First-principles data

amorphous form of InGaZnO4, O atom (bonded to 3 In and 1 Zn; 3.33 Å from the defect) at an O vacancy (charge 0; the missing O was bonded to 3 In and 1 Ga; nearest metals In at 1.8 Å, In at 2.0 Å, In at 2.2 Å, Ga at 2.4 Å and Ga at 3.3 Å)
functional: r2SCAN
remark: such values missed their lab check; a learned potential made the glass
¹⁷O quadrupolar coupling constant C_Q: -2.59 MHz
EFG asymmetry parameter η: 0.44

zirconium oxide [P4_2/nmc], Co_i
functional: HSE06
remark: a lower state may be missing; less sure for a partly filled d or f shell; an unsure finite-size correction; the carriers may be the host's own; a charge may not be stable; the host's gap may be too narrow; this method missed its lab check
E(+7/+6) - E_VBM: 0.62 eV
E_CBM - E(+7/+6): 5.12 eV

a-HfO2 with an OH site density of 6.7 sites/nm², inhibitor layer of methoxytrimethylsilane (bound by SiMe3(OMe) + H* → SiC3H9* + CH4O), slab cell with a surface area of 1.19 nm²
functional: rev-vdW-DF2//r2SCAN+rVV10
remark: r2SCAN+rVV10 missed its lab check on layers' densities and losses; one patch of a glass that a learned potential made
differential adsorption reaction energy per molecule, 0 → 0.8 molecules/nm² (negative = exothermic): -0.37 eV
differential adsorption reaction energy per molecule, 0.8 → 1.7 molecules/nm² (negative = exothermic): -0.40 eV
differential adsorption reaction energy per molecule, 1.7 → 2.5 molecules/nm² (negative = exothermic): -0.12 eV
differential adsorption reaction energy per molecule, 2.5 → 3.3 molecules/nm² (negative = exothermic): 0.20 eV

θ-TaN(0001), with a full layer of NH in the places of the next N, reaction N-H* + HfCl4 → N-HfCl3* + HCl, slab cell with a surface area of 0.89 nm²
functional: r2SCAN+rVV10
remark: its electronic state is in doubt
d_TS(H–Cl) of the bond formed in the reaction: 1.49 Å
d_TS(Hf–N) of the bond formed in the reaction: 2.19 Å
N–H separation at the saddle point for the bond that breaks: 1.43 Å
Hf–Cl separation at the saddle point for the bond that breaks: 3.34 Å
lower bound for the imaginary normal-mode frequency of the first-order saddle point: 627 cm⁻¹
zero-point energy correction to the transition-state energy relative to the separated reactants: -0.15 eV